At the r²SCAN level, Ga<sub>5</sub>NiNp (space group P4/mmm) shows a V/N of 17.3 A^3/atom.
At the r²SCAN level, RuV<sub>15</sub>P<sub>64</sub> (space group C2) shows a shear modulus μ of 64 GPa and a Young's modulus (Y) of 153 GPa.
According to r2SCAN+rVV10, the (101) surface of SnCu<sub>2</sub>K<sub>2</sub>Te<sub>4</sub> (space group Ibam) has a surface energy γ of 0.29 J/m^2.
At the derived from HSE06 and from a hydrogen-like model (on r2SCAN+rVV10's band mass) level, zinc on the gallium site (Zn<sub>Ga</sub>) in 4H-GaSe shows an energy separation between the dopant's acceptor level and the closer band edge of 0.06 eV.
At the r2SCAN+rVV10 level, the (110) surface of Bi2TiO5 (space group Cmc21) (remark: about 0.4 eV less on a face of like energy) shows a semilocal IP of 5.71 eV and an electron affinity (semilocal DFT) of 2.56 eV.
At the r²SCAN level, CoSmB (space group P4/nmm) shows a D<sub>calc</sub> of 7.34 g/cc, an E<sub>hull</sub> (compound itself excluded from the hull) of -11 meV/atom and a DOS at the Fermi level of 0.60 per eV per atom.
At the r2SCANh level, Hg<sub>3</sub>MgSe<sub>4</sub> (space group P-43m) shows a net spin moment of 0.00 Bohr magnetons per atom.
At the G0W0@r2SCAN level, Ga4GeC4 (space group P63mc) (atoms: as cut) shows a computed QP gap at the G0W0 level of 1.58 eV.
According to r²SCAN, the (001) surface of Co<sub>2</sub>ErSi<sub>2</sub> (space group I4/mmm) (nonmagnetic calculation) has a surface energy γ of 1.90 J/m^2.
According to r²SCAN, GaSc<sub>3</sub>C (space group Pm-3m) has an E<sub>surf</sub> for the lowest-energy termination of the most easily formed face of 1.37 J/m^2 and a work function of the most stable termination of the lowest-energy surface of 3.24 eV.
According to r2SCAN+rVV10, Tl<sub>4</sub>TeCl<sub>2</sub> (space group I-42d) has a shear modulus μ of 10 GPa and a Young's modulus (Y) of 26 GPa.
According to RPBE, the (100) surface of Mn<sub>11</sub>Ge<sub>8</sub> (space group Pnma) has a H adsorption energy (RPBE) of -0.65 eV.
At the r²SCAN level, Sn<sub>3</sub>Ti<sub>10</sub>Sb<sub>3</sub> (space group P-62m) shows a net spin moment of 0.15 Bohr magnetons per atom.
According to r²SCAN, Nb<sub>6</sub>NaSe<sub>8</sub> (space group P-3) has a shear modulus μ of 51 GPa and a Young's modulus (Y) of 127 GPa.
According to r2SCAN+rVV10, TaNbC2 (space group R-3m) has a D<sub>calc</sub> of 11.11 g/cc, an E<sub>hull</sub> (compound itself excluded from the hull) of 18 meV/atom, a cohesive energy of 8.33 eV/atom and a DOS at the Fermi level of 0.33 per eV per atom.
According to r²SCAN, the (0001) surface of Co<sub>3</sub>Fe<sub>2</sub>Ge (space group P-3m1) has a surface energy γ of 2.20 J/m^2.